DFT results

CaLaAuZn (F-43m) by hybrid DFT (HSE06) (remark: without LO-TO splitting) -> top zone-centre optical mode 173 cm⁻¹
Pb2HfOS3 (Immm) by DD-r2SCANH -> calculated minimum vertical band gap 2.020 eV
CdZn3O4 (R3m, No. 160), external pressure of 3 GPa by DFT (r2SCAN) (remark: without LO-TO splitting) -> top zone-centre optical mode 597 cm⁻¹
MnRh (Pmma, No. 51) by DFT (PBEsol) -> net magnetic moment μ 0.00 μB/atom
Zr4NiCu (I422, No. 97) by r2SCAN+rVV10 -> mean atomic volume 18.4 Å³/atom
Ca2ScO3 (Immm, No. 71) by rSCAN -> ΔEf -3.18 eV per atom
Li2CdSiSe4 (I-4), -1.6% uniaxial strain along [100] by DFT (r2SCAN) -> strain energy per atom 0.574 meV/atom, uniaxial stress (tension positive) -0.467 GPa
Pd3PtPb4 (Pm, No. 6) by DFT (LDA) -> calculated energy band gap 0.00 eV